At the r2SCAN+rVV10+SOC level, Hg_{Au} in tetragonal Mg2PdAu4Zn (#123) (1 of 16 replaced) (remark: doubtful: it includes the strain energy of another functional's geometry) shows a substitution energy of 0.4 eV. At the HSE06 level, neutral V_{F} in tetragonal RaCdSbF (#129) (32 atoms per supercell) shows a theoretical widest gap near the Fermi level of 0.383 eV and a theoretical gap between filled and empty levels of 0.000 eV. According to r2SCAN+D3(BJ)-ATM, the tetragonal Mg2TiAu3(101) surface (#123) (12.1-Å-thick slab) has a work function of 4.0 eV. According to WC, the tetragonal RhNi4Cu4(001) surface (#139) (5.3-Å-thick slab) (remark: doubtful: it includes the strain energy of another functional's geometry) has a surface energy of 2.6 J/m². According to r²SCAN, monoclinic WP4 (#15) has a lattice constant a of 5.327 Å, a lattice constant b of 11.14 Å and a lattice constant c of 5.876 Å. At the r2SCAN+D3(BJ)-ATM level, monoclinic Ba2Au6Tl3In3 (#6) shows a density of states within about 0.4 eV of the Fermi level of 0.352 states/eV per atom and an energy of mixing from BaAu3In3 and BaAu3Tl3 in the Pmmn structure of -0.124 meV/atom. At the HSE06 level, orthorhombic ordered Cd0.5Zn0.5S (#25) shows a theoretical widest gap near the Fermi level of 2.509 eV and a theoretical gap between filled and empty levels of 2.509 eV. At the HISS level, the tetragonal NiCu4(101) surface (#139) (9.9-Å-thick slab) shows a work function of 4.3 eV.